Calculated properties

We ran B3LYP-D4/C-PCM on the second TS in the aqueous Sc-N bond-breaking reaction between HF and the Sc(OH)2(H2O)-NHSc(OH)2(H2O) cluster model of ScN (3 further explicit waters, etchant at 1 mol/L, a path on which the metal first binds the new group; at this point: Sc-N breaks and H transfer) and found that its scandium–nitrogen separation along the bond to the leaving group is 2.936 Å and its imaginary frequency magnitude is 150 cm-1.